{"compound": "ordered Hf₀.₅Zr₀.₅O₂", "space_group": "P1̄", "system": "Re_Hf, atomically ordered alloy", "method": "r2SCAN with HSE06 band edges", "remark": "spin-orbit coupling matters here, and is left out; less sure for a partly filled d or f shell; the host's gap may be too narrow", "E(+3/+2) - E_VBM [eV]": 1.40, "E_CBM - E(+3/+2) [eV]": 3.98, "E(+2/+1) - E_VBM [eV]": 1.92, "E_CBM - E(+2/+1) [eV]": 3.46, "E(+1/0) - E_VBM [eV]": 2.98, "E_CBM - E(+1/0) [eV]": 2.40}
{"compound": "Zn4SeS3", "space_group": "P-43m", "system": "interstitial Cl, an ordered alloy", "method": "r2SCAN with HSE06 band edges", "remark": "a lower state may be missing; the guest may have taken a host atom's site; the host's gap may be too narrow", "E(+1/−1) - E_VBM [eV]": 1.53, "E_CBM - E(+1/−1) [eV]": 1.51}
{"compound": "added Ti atom in a-Si₃N₄", "system": "ensemble mean over amorphous models, lowest-energy site in each", "method": "r2SCAN+rVV10 on r2SCAN geometries", "remark": "not checked against measurements; a learned potential made the glass; the guest binds to a flaw of the glass in some cells; inside a band", "E(+4/+3) - E_VBM [eV]": -0.38}
{"compound": "an extra Zn atom in amorphous ZrSiO4", "system": "mean over cells' lowest sites", "method": "PBEsol on r2SCAN geometries", "remark": "not checked against measurements; a learned potential made the glass", "E(+2/0) - E_VBM [eV]": 2.92}
{"compound": "cubic scandium oxide", "system": "Ir_Sc, site 8a, first coordination shell 6 × O, average site–O distance 2.12 Å", "method": "DD-RSH-CAM", "remark": "spin-orbit coupling matters here, and is left out; less sure for a partly filled d or f shell; the host's gap may be too wide", "E(0/−1) - E_VBM [eV]": 5.61, "E_CBM - E(0/−1) [eV]": 1.66, "E(−1/−3) - E_VBM [eV]": 5.87, "E_CBM - E(−1/−3) [eV]": 1.40, "E(−3/−4) - E_VBM [eV]": 6.05, "E_CBM - E(−3/−4) [eV]": 1.23}
{"compound": "monoclinic hafnium oxide", "system": "nearest-neighbor S_O–S_O pair, most stable configuration of each charge state", "method": "HSE06 hybrid DFT", "remark": "not checked against measurements", "E(+2/0) - E_VBM [eV]": 2.48, "∂(ε(+2/0) − E_VBM)/∂P [meV/GPa]": -5, "pressure coefficient of EC − ε(+2/0) [meV/GPa]": 5}
{"compound": "diamond cubic silicon", "space_group": "Fd3̄m", "system": "Ptᵢ, spin-polarized, total moment 1 μB at charge state +1 and 0 μB at charge state 0", "method": "HSE06 hybrid DFT", "E(+1/0) - E_VBM [eV]": 0.03, "E_CBM - E(+1/0) [eV]": 1.11}
{"compound": "bixbyite indium oxide", "space_group": "Ia3̄", "system": "nearest-neighbor Vac_O–Vac_In pair, In site surrounded by 6 O atoms averaging 2.19 Å away, m_tot(q = 0) = 1 μB, m_tot(q = -1) = 0 μB", "method": "HSE06 hybrid DFT", "remark": "one charge is never the lowest (negative U)", "E(0/−1) - E_VBM [eV]": 1.40, "E_CBM - E(0/−1) [eV]": 1.21}
{"compound": "Al₇BN₈", "space_group": "Cm", "system": "Ag_B, atomically ordered alloy", "method": "r2SCAN with HSE06 band edges", "remark": "less sure for a partly filled d or f shell; the host's gap may be too narrow", "E(+1/0) - E_VBM [eV]": 0.83, "E_CBM - E(+1/0) [eV]": 4.25, "E(0/−1) - E_VBM [eV]": 1.44, "E_CBM - E(0/−1) [eV]": 3.65, "E(−1/−2) - E_VBM [eV]": 2.27, "E_CBM - E(−1/−2) [eV]": 2.82}
{"compound": "cubic gallium arsenide", "system": "nearest-neighbor Vac_Ga–N_As pair, most stable configuration of each charge state", "method": "r2SCAN meta-GGA", "E(−2/−3) - E_VBM [eV]": 0.51, "∂(ε(-2/-3) − E_VBM)/∂P [meV/GPa]": 2, "pressure coefficient of EC − ε(-2/-3) [meV/GPa]": 108}
{"compound": "beta-Ga2O3", "space_group": "C2/m", "system": "S on O's site next to a vacancy of O, in its lowest form at each charge", "method": "DD-r2SCAN", "remark": "its two charges lie on unlike sites or axes; not checked against measurements", "E(+2/0) - E_VBM [eV]": 3.69, "∂(ε(+2/0) − E_VBM)/∂P [meV/GPa]": -27, "pressure coefficient of EC − ε(+2/0) [meV/GPa]": 71}
{"compound": "luzonite Ga₀.₇₅Al₀.₂₅As", "system": "Zn_Ga, atomically ordered alloy", "method": "HSE06 + a hydrogenic model with r2SCAN's band mass", "remark": "not checked against measurements", "E(0/−1) - E_VBM [eV]": 0.04, "E_CBM - E(0/−1) [eV]": 1.63}
{"compound": "4H-silicon carbide", "space_group": "P6₃mc", "system": "nearest-neighbor Vac_Si–Ti_Si pair, hk configuration on Si sites, total magnetic moment 2 μ_B for q = -2 and 1 μ_B for q = -3", "method": "HISS", "remark": "this method missed its lab check", "E(−2/−3) - E_VBM [eV]": 3.00, "E_CBM - E(−2/−3) [eV]": 0.69}
{"compound": "InAlP2", "space_group": "P-4m2", "system": "Rh on Al's site", "method": "r2SCAN with HSE06 band edges", "remark": "less sure for a partly filled d or f shell; a charge may not be stable; a lower state may be missing", "E(+2/+1) - E_VBM [eV]": 0.16, "E_CBM - E(+2/+1) [eV]": 2.10}
{"compound": "zinc-blende ZnS", "space_group": "F-43m", "system": "vacancy of Zn, net spin 1 μB at charge -1 and 0 μB at charge -2", "method": "DD-r2SCAN", "remark": "one charge is never the lowest (negative U)", "E(−1/−2) - E_VBM [eV]": 1.11, "E_CBM - E(−1/−2) [eV]": 2.83}
{"compound": "cubic boron arsenide", "space_group": "F4̄3m", "system": "Au_B", "method": "DD-RSH-CAM", "remark": "spin-orbit coupling matters here, and is left out; less sure for a partly filled d or f shell; a charge may not be stable", "E(−1/−2) - E_VBM [eV]": 1.58, "E_CBM - E(−1/−2) [eV]": 0.22}
{"compound": "BiSbTe₃", "space_group": "P2/m", "system": "Cu_Bi, atomically ordered alloy", "method": "r2SCAN+rVV10 with HSE06 band edges + a hydrogenic model with r2SCAN's band mass", "remark": "an unsure finite-size correction; spin-orbit coupling matters here, and is left out; less sure for a partly filled d or f shell; this method missed its lab check", "E(0/−1) - E_VBM [eV]": 0.00, "E_CBM - E(0/−1) [eV]": 0.60, "E(−1/−2) - E_VBM [eV]": 0.00, "E_CBM - E(−1/−2) [eV]": 0.60}
{"compound": "α-alumina", "space_group": "R3̄c", "system": "nearest-neighbor N_O–Ga_Al pair, most stable configuration of each charge state", "method": "r2SCAN meta-GGA", "remark": "the spin is unsure; not checked against measurements", "E(+1/0) - E_VBM [eV]": 0.34, "∂(ε(+1/0) − E_VBM)/∂P [meV/GPa]": -9, "pressure coefficient of EC − ε(+1/0) [meV/GPa]": 58}
{"compound": "fluorite calcium fluoride", "system": "Vac_F, spin-polarized, total moment 0 μB at charge state +1 and 1 μB at charge state 0", "method": "DD-r2SCAN", "E(+1/0) - E_VBM [eV]": 9.92, "E_CBM - E(+1/0) [eV]": 2.84}
{"compound": "1T-hafnium disulfide", "system": "Co_Hf", "method": "G0W0 from r2SCAN + r2SCAN+rVV10 relaxation energies", "remark": "less sure for a partly filled d or f shell; a doubtful quasiparticle; not converged with the cell's size; not checked against measurements", "E(0/−1) - E_VBM [eV]": 0.37}
{"compound": "stibnite antimony trisulfide", "system": "Cᵢ", "method": "DD-RSH-CAM", "remark": "a lower state may be missing; this method missed its lab check", "E(+4/+2) - E_VBM [eV]": 0.61, "E_CBM - E(+4/+2) [eV]": 1.20, "E(+2/−2) - E_VBM [eV]": 0.97, "E_CBM - E(+2/−2) [eV]": 0.84}
{"compound": "cristobalite-like germanium diselenide", "space_group": "I4̄2d", "system": "La_Ge", "method": "r2SCAN+rVV10 with HSE06 band edges + a polaron self-interaction correction", "remark": "less sure for a partly filled d or f shell; a charge may not be stable; this method missed its lab check", "E(+1/0) - E_VBM [eV]": 0.79, "E_CBM - E(+1/0) [eV]": 1.59}
{"compound": "quartz (silica)", "space_group": "P3₂21", "system": "nearest-neighbor Naᵢ–Ge_Si pair, spin state with total moment 1 μB for defect charge 0 and 0 μB for defect charge -1, metastable form of the defect at charge 0", "method": "HSE06 hybrid DFT", "remark": "it has rearranged away from the named sites; one charge is never the lowest (negative U)", "E(0/−1) - E_VBM [eV]": 4.01, "E_CBM - E(0/−1) [eV]": 3.82}
{"compound": "IGZO", "space_group": "P2/m", "system": "nearest-neighbor Zn_Ga–Sn_Ga pair, cation-ordered structure, total magnetic moment 1 μB for q = +1 and 0 μB for q = 0", "method": "DD-r2SCAN", "E(+1/0) - E_VBM [eV]": 0.83, "E_CBM - E(+1/0) [eV]": 3.25}